First-principles data

Ni3CuAl3 (space group R3m); EAM (force field) (remark: doubtful: it relaxed to a cell whose proportions differ from the given one's by over 8%); elastic stiffness coefficient c44 30.19 GPa; Poisson's ratio from the Hill-averaged bulk and shear moduli 0.307; polycrystalline longitudinal sound velocity 4.381 km/s; transverse acoustic velocity vT in polycrystalline form 2.314 km/s; θD^el 323.9 K
Be3Hg3SeTe5 (space group P3m1); hybrid DFT (HSE06); computed min. direct gap 0.403 eV
Mn3Pt7 (space group C2/m), -3% uniaxial strain along [010], other dimensions held; DFT (r2SCAN); magnetic moment 1.33 μ_B/atom
InPO4 (space group P6222); DD-RSH-CAM; computed VBM–CBM gap 8.11 eV; vs expt.: InPO4 (orthorhombic, Cmcm): band gap 4.5 eV
orthorhombic Ag3F6K (space group Cmmm, orthorhombic); r²SCAN+D3(BJ) (remark: doubtful: it includes the strain energy of another functional's geometry); formation energy -1.64 eV per atom
orthorhombic B3Cr2 (space group Cmcm, orthorhombic), ε_[010] = +0.5%, uniaxial; SevenNet-l3i5 (machine-learned potential); strain energy Es 0.212 meV per atom; tension-positive uniaxial stress 1.727 GPa
tetragonal CCdHf2Mn (space group P4/mmm, tetragonal); DFT (PBEsol); electronic density of states near the Fermi level (within about 0.4 eV) 0.563 states/eV per atom; Voigt–Reuss–Hill shear modulus 89.44 GPa; E_Hill 230.0 GPa; elastic stiffness coefficient c11 359.0 GPa; elastic stiffness coefficient c12 47.36 GPa; elastic stiffness coefficient c13 106.3 GPa
monoclinic As3LiO8 (space group C2/m, monoclinic); HSE06+BSE; binding energy of the lowest Q = 0 exciton 0.656 eV; lowest bright exciton energy 2.528 eV
monoclinic ordered SrNiSn0.5Si1.5 (space group Cm, monoclinic), uniaxial [100] strain of +1.5%, laterally clamped; HISS; computed VBM–CBM gap 0.00 eV
tetragonal CrPd6Rh (space group P4/mmm, tetragonal); PET-OMat-S (machine-learned potential) (remark: not the ground state); lowest optical-branch frequency at the BZ center (negative for an imaginary mode) 74.40 1/cm
rhombohedral GaO2V (space group R-3m, rhombohedral); revTPSS; electronic density of states near the Fermi level (within about 0.2 eV) 0.657 states/eV per atom; average vF 3.012 10⁵ m/s
hexagonal AlCu4GaO7 (space group P63/mmc, hexagonal); SevenNet-0 (machine-learned potential); lowest optical-branch frequency at the BZ center (negative for an imaginary mode) 14.38 1/cm
cubic Li3PO4 (lithium phosphate) (space group P-43m, cubic); DFT (PBEsol); optical transition energy (median) 12.35 eV
monoclinic ordered Sr0.2Ca0.8O (space group C2/m, monoclinic); DFT (r2SCAN) (remark: doubtful: it includes the strain energy of another functional's geometry); formation energy -3.13 eV per atom
rhombohedral AlIn3N5Y (space group R3m, rhombohedral); r²SCAN-L; average volume per atom 15.2 Å³ per atom
tetragonal RuScZn5 (space group P4/mmm, tetragonal), (001)-plane biaxial strain: +2.4%; MS-PBEl; electronic density of states near the Fermi level (within about 0.2 eV) 0.600 states/eV per atom